formula, symmetry, system, method, remark, result
4H-SiC, P6₃mc, "B on the Si site next to Mg on the Si site, on the quasi-cubic site of Si and the quasi-cubic site of Si, net spin 1 μB at charge -2 and 0 μB at charge -3, in a metastable form at charge -3", r²SCAN, the pair isn't bound at some charges, offset ΔQ of the potential energy curve minima for charge states -2 and -3 0.70 amu^½ Å; maximum ionic displacement between the -2 and -3 charge states 0.07 angstrom
diamond cubic Si, -, "Bi substitutional next to an interstitial F atom, net spin 0 μB at charge +2 and 1 μB at charge +1", DD-r²SCAN, one charge is never the lowest (negative U); the pair isn't bound at some charges, offset ΔQ of the potential energy curve minima for charge states +2 and +1 1.86 amu^½ Å; maximum ionic displacement between the +2 and +1 charge states 0.22 angstrom